Al4Se4TeS (Pmm2), +3% biaxial strain in the (100) plane by DFT-r2SCAN -> unit-cell edge length a 7.072 angstrom, unit-cell edge length b 7.353 angstrom, unit-cell parameter c 11.34 angstrom, density 3.285 g/cc, mean nearest-neighbor separation 2.385 angstrom, shortest Al–X distance (X in the first shell) 2.215 angstrom